Computed values

Compound & Space group & System & Functional & Result \\
\hline
(110)-oriented spinel Sc₂MgS₄ surface & - & outermost layer half a layer of S, subsurface half a layer of Sc, half a layer of S and MgScS₂ & r2SCAN & outward displacement of the outermost S atoms relative to the slab centre 0.09 angstrom \\
lanthanum tungsten oxide (La₆WO₁₂) & R3̄ & (0001) facet, outermost layer 3 O, subsurface 3 O and 3 La & r2SCAN & outward displacement of the outermost O atoms relative to the slab centre -0.16 angstrom \\
(110)-oriented Ba₄P₂O surface & Cmce & outermost layer half a layer of O, subsurface P & r2SCAN+rVV10 & outward displacement of the outermost O atoms relative to the slab centre -0.42 angstrom \\
(001)-oriented B27-TiB surface & - & outermost layer Ti, subsurface B & r2SCAN & outward displacement of the outermost Ti atoms relative to the slab centre 0.04 angstrom \\
lead selenide (PbSe₂) & I4/mcm & (112) facet, outermost layer Se, subsurface Pb₂Se₂ & r2SCAN+rVV10 & outward displacement of the outermost Se atoms relative to the slab centre -0.03 angstrom \\
(100)-oriented ZnAg₂SiO₄ surface & I4̄ & outermost layer O, subsurface O and Ag₂ZnSi & r2SCAN & outward displacement of the outermost O atoms relative to the slab centre -0.38 angstrom \\
copper magnesium tin telluride (Cu₂MgSnTe₄) & I4̄2m & (101) facet, outermost layer half a layer of Mg, subsurface Te & r2SCAN+rVV10 & outward displacement of the outermost Mg atoms relative to the slab centre -2.41 angstrom \\
Mn2VGa & Fm-3m & (110) surface, ending in Mn2VGa over Mn2VGa & r2SCAN & outward displacement of the outermost Mn atoms relative to the slab centre 0.03 angstrom; outward displacement of the outermost V atoms relative to the slab centre -0.04 angstrom; outward displacement of the outermost Ga atoms relative to the slab centre -0.03 angstrom \\
Zr₂Ir intermetallic & I4/mcm & (110) facet, outermost layer half a layer of Zr, subsurface Zr & r2SCAN & outward displacement of the outermost Zr atoms relative to the slab centre -0.31 angstrom \\
(21̄1̄5)-oriented InGeS₃ surface & P3̄1m & outermost layer Ge₀.₅S₁.₅ (out of InGeS₃), subsurface InGe₀.₅S₁.₅ (out of InGeS₃) and InGeS₃ & r2SCAN+rVV10 & outward displacement of the outermost Ge atoms relative to the slab centre -1.01 angstrom \\
neodymium gold germanide (NdAu₂Ge₂) & I4/mmm & (001) facet, outermost layer half a layer of Au, subsurface Ge & r2SCAN & outward displacement of the outermost Au atoms relative to the slab centre -0.69 angstrom \\
(110)-oriented Ca₂SbF surface & Cmce & outermost layer F, subsurface Ca & r2SCAN+rVV10 & outward displacement of the outermost F atoms relative to the slab centre -0.20 angstrom \\